DFT results

Crystal & Space group & Theory & Incompressibility [GPa] \\
\hline
FrLiHgS2 & I-4m2 & DFT-PBEsol & 29 \\